In the lab, unstrained TiO2 (anatase, I41/amd) shows an electron mass of 1 m_e (approximate). ramsdellite TiO2 (space group Pnma) (+3% uniaxial strain along [010]) was studied in vdW-DF-cx, where its electron band mass equals 2.39 m_e.
LaGe (space group Cmcm, orthorhombic) was studied in HISS, where its V/N equals 26.9 Å³/atom.
Zr4ZnCdC (space group P-1) was studied in HSE06 hybrid DFT, where its computed VBM–CBM gap equals 0.00 eV.
Cu<sub>2</sub>HgSiS<sub>2</sub>TeSe (space group P1, triclinic) (-3% biaxial strain parallel to (001)) was studied in HSE06 hybrid DFT, where its d<sub>max</sub> from Te to its first coordination shell equals 2.717 Å and its strain perpendicular to the (001) plane equals 3.632 %.
Within GW (G0W0@r²SCAN), C<sub>4</sub>H<sub>10</sub>F<sub>4</sub>SiS<sub>2</sub> (space group P2<sub>1</sub>/c, monoclinic) (constrained to the C<sub>4</sub>H<sub>10</sub>F<sub>4</sub>GeS<sub>2</sub> lattice) is found to have a computed minimum direct energy gap of 8.541 eV.
HgSnBi (space group I4mm, tetragonal) (constrained to the InSnBi lattice) was studied in PBEsol+D3, where its computed VBM–CBM gap equals 0.00 eV.
Within vdW-DF2, B<sub>5</sub>Al<sub>3</sub>PSb<sub>7</sub> (space group Pmm2, orthorhombic) (uniaxial strain ε = -1.6% along [100]) is found to have a mean density of states in a window of roughly ±0.4 eV centred on E<sub>F</sub> of 0.083 states/eV per atom.
FePd<sub>2</sub>Se<sub>2</sub> (space group Ibam, orthorhombic) (uniaxial strain ε = -0.8% along [010]) was studied in HSE06 hybrid DFT, where its mean density of states in a window of roughly ±0.2 eV centred on E<sub>F</sub> equals 0.329 states/eV per atom, its spin polarization near the Fermi level equals 17.34 % and its largest atomic spin magnetic moment equals 2.837 μ_B.
Within DFT-LDA, RuCo<sub>4</sub>Ni<sub>3</sub> (space group Pmmm, orthorhombic) is found to have a mean density of states in a window of roughly ±0.2 eV centred on E<sub>F</sub> of 1.580 states/eV per atom, a spin polarization near the Fermi level of -23.55 % and a largest atomic spin magnetic moment of 1.530 μ_B.
SrTaCl<sub>7</sub> (space group P2<sub>1</sub>/m, monoclinic) was studied in DFT-LDA, where its electron band mass equals 2.01 m_e.
Within DFT (PBEsol), FeCu<sub>7</sub> (space group Fm-3m, cubic) (remark: not the ground state; without LO-TO splitting) is found to have a highest-frequency Γ mode without LO–TO splitting of 275 cm⁻¹.
zeta-Ta<sub>4</sub>C<sub>3</sub> (space group R-3m, rhombohedral) was studied in HSE06 hybrid DFT, where its mean density of states in a window of roughly ±0.2 eV centred on E<sub>F</sub> equals 0.179 states/eV per atom.
ScSn<sub>2</sub>TaO<sub>6</sub> (space group Fm-3m, cubic) was studied in DFT (PBEsol), where its V/N equals 13.2 Å³/atom.
Within r2SCAN meta-GGA, InGa<sub>6</sub>Sb<sub>7</sub> (space group R3m, rhombohedral) is found to have an E<sub>f</sub> of -0.22 eV/atom.
ordered Cs<sub>0.25</sub>Rb<sub>0.25</sub>K<sub>0.5</sub>SrBi (space group I4mm, tetragonal) (+0.8% biaxial strain parallel to (001)) was studied in r2SCAN meta-GGA, where its cell length a equals 8.181 Å, its c lattice constant equals 17.30 Å, its ρ equals 4.252 g/cm3, its mean distance to the closest neighbouring atom equals 3.473 Å, its d<sub>min</sub>(K–first shell) equals 3.628 Å and its d<sub>max</sub> from K to its first coordination shell equals 3.628 Å.
Within GW (G0W0@r²SCAN), Sn3PtSSe7 (space group Cm) is found to have a computed VBM–CBM gap of 1.13 eV.